Simulation summary

We ran r2SCAN+rVV10 on non-crystalline Se-Ge-Te-Sb (30 at.% Ge, 27 at.% Te and 8 at.% Sb, balance Se) (remark: a learned potential made the glass) and found that its harmonic heat capacity at 500 K is 0.262 J g⁻¹ K⁻¹ and its harmonic heat capacity at 600 K is 0.264 J g⁻¹ K⁻¹.

We ran r2SCAN+rVV10 on non-crystalline Al-Hf-O (cation ratio Al:Hf = 84:16) (remark: a learned potential made the glass) and found that its harmonic heat capacity at 100 K is 0.171 J g⁻¹ K⁻¹, its harmonic heat capacity at 150 K is 0.293 J g⁻¹ K⁻¹, its harmonic heat capacity at 200 K is 0.401 J g⁻¹ K⁻¹, its harmonic heat capacity at 250 K is 0.489 J g⁻¹ K⁻¹, its harmonic heat capacity at 300 K is 0.558 J g⁻¹ K⁻¹ and its harmonic heat capacity at 400 K is 0.653 J g⁻¹ K⁻¹.

When a-Fe-Co-B-Si (20 at.% Co, 16 at.% B and 8 at.% Si, balance Fe) is calculated with r²SCAN (remark: a learned potential made the glass), the harmonic heat capacity at 100 K is 0.231 J g⁻¹ K⁻¹, the harmonic heat capacity at 150 K is 0.332 J g⁻¹ K⁻¹, the harmonic heat capacity at 200 K is 0.393 J g⁻¹ K⁻¹, the harmonic heat capacity at 250 K is 0.431 J g⁻¹ K⁻¹, the harmonic heat capacity at 300 K is 0.456 J g⁻¹ K⁻¹ and the harmonic heat capacity at 400 K is 0.485 J g⁻¹ K⁻¹.

We ran r2SCAN+rVV10 on non-crystalline aluminum zirconium tantalum niobium oxide (Al0.38Zr0.24Ta0.21Nb0.17O2) (remark: a learned potential made the glass) and found that its harmonic heat capacity at 500 K is 0.550 J g⁻¹ K⁻¹ and its harmonic heat capacity at 600 K is 0.573 J g⁻¹ K⁻¹.

When non-crystalline hafnium zirconium lutetium aluminum oxide (Hf0.71Zr0.11Lu0.1Al0.08O1.91) is calculated with r2SCAN+rVV10 (remark: a learned potential made the glass), the harmonic heat capacity at 100 K is 0.124 J g⁻¹ K⁻¹, the harmonic heat capacity at 150 K is 0.184 J g⁻¹ K⁻¹, the harmonic heat capacity at 200 K is 0.232 J g⁻¹ K⁻¹, the harmonic heat capacity at 250 K is 0.267 J g⁻¹ K⁻¹, the harmonic heat capacity at 300 K is 0.294 J g⁻¹ K⁻¹ and the harmonic heat capacity at 400 K is 0.327 J g⁻¹ K⁻¹.

When non-crystalline Si28.4Zr8O45.2N18.4 is calculated with r2SCAN+rVV10 (remark: a learned potential made the glass), the harmonic heat capacity at 100 K is 0.203 J g⁻¹ K⁻¹, the harmonic heat capacity at 150 K is 0.332 J g⁻¹ K⁻¹, the harmonic heat capacity at 200 K is 0.442 J g⁻¹ K⁻¹, the harmonic heat capacity at 250 K is 0.534 J g⁻¹ K⁻¹, the harmonic heat capacity at 300 K is 0.610 J g⁻¹ K⁻¹ and the harmonic heat capacity at 400 K is 0.723 J g⁻¹ K⁻¹.

When non-crystalline Se-Te-In-Ag (30 at.% Te, 11 at.% In and 7 at.% Ag, balance Se) is calculated with r2SCAN+rVV10 (remark: a learned potential made the glass), the harmonic heat capacity at 100 K is 0.198 J g⁻¹ K⁻¹, the harmonic heat capacity at 150 K is 0.223 J g⁻¹ K⁻¹, the harmonic heat capacity at 200 K is 0.234 J g⁻¹ K⁻¹, the harmonic heat capacity at 250 K is 0.240 J g⁻¹ K⁻¹, the harmonic heat capacity at 300 K is 0.243 J g⁻¹ K⁻¹ and the harmonic heat capacity at 400 K is 0.246 J g⁻¹ K⁻¹.

When amorphous Mo65Ni35 is calculated with r²SCAN (remark: a learned potential made the glass), the harmonic heat capacity at 100 K is 0.182 J g⁻¹ K⁻¹, the harmonic heat capacity at 150 K is 0.235 J g⁻¹ K⁻¹, the harmonic heat capacity at 200 K is 0.260 J g⁻¹ K⁻¹, the harmonic heat capacity at 250 K is 0.274 J g⁻¹ K⁻¹, the harmonic heat capacity at 300 K is 0.282 J g⁻¹ K⁻¹ and the harmonic heat capacity at 400 K is 0.290 J g⁻¹ K⁻¹.

We ran r²SCAN on a-Fe-B-Nb-Ge (18 at.% B, 7 at.% Nb and 6 at.% Ge, balance Fe) (remark: a learned potential made the glass) and found that its harmonic heat capacity at 500 K is 0.457 J g⁻¹ K⁻¹ and its harmonic heat capacity at 600 K is 0.465 J g⁻¹ K⁻¹.

When non-crystalline Ge-Se-In (34 at.% Se and 19 at.% In, balance Ge) is calculated with r2SCAN+rVV10 (remark: a learned potential made the glass), the harmonic heat capacity at 100 K is 0.212 J g⁻¹ K⁻¹, the harmonic heat capacity at 150 K is 0.252 J g⁻¹ K⁻¹, the harmonic heat capacity at 200 K is 0.271 J g⁻¹ K⁻¹, the harmonic heat capacity at 250 K is 0.281 J g⁻¹ K⁻¹, the harmonic heat capacity at 300 K is 0.287 J g⁻¹ K⁻¹ and the harmonic heat capacity at 400 K is 0.293 J g⁻¹ K⁻¹.

We ran r2SCAN+rVV10 on non-crystalline ZTO (Zn:Sn = 52:48) (remark: a learned potential made the glass) and found that its harmonic heat capacity at 500 K is 0.487 J g⁻¹ K⁻¹ and its harmonic heat capacity at 600 K is 0.502 J g⁻¹ K⁻¹.

When non-crystalline Ta-Hf-Si-O (cation ratio Ta:Hf:Si = 78:17:5) is calculated with r2SCAN+rVV10 (remark: a learned potential made the glass), the harmonic heat capacity at 500 K is 0.351 J g⁻¹ K⁻¹ and the harmonic heat capacity at 600 K is 0.364 J g⁻¹ K⁻¹.